DFT results

outward migration of fluorine at the Ir(211) stepped surface, the most weakly bound atom of an adsorbed layer of 9.6 F atoms/nm² (7 per cell), with the others left on the surface, from its most stable site 2.15 to 4.3 Å deep to that up to 2.15 Å deep | RPBE on rescaled rev-vdW-DF2 geometries (remark: not checked against measurements; the saddle leads to a state with a displaced host atom) | overall electronic energy barrier (w/o ZPVE): 0.00 eV
bulkward diffusion of O at δ-Ni2Si(100) (Ni termination), axes b < a < c, the most weakly bound atom of an adsorbed layer of 9.6 O atoms/nm² (5 per cell), with the others left on the surface, from its most stable site on the surface to that up to 2.15 Å deep | rev-vdW-DF2 (remark: not checked against measurements; metastable, as a structure with another adatom moved lies lower; magnetic, but relaxed without spin; the highest saddle may be that of a move along the surface; the saddle leads to a state with another adatom moved) | overall electronic energy barrier (w/o ZPVE): 0.62 eV | barrier zero-point correction ΔZPE: -0.03 eV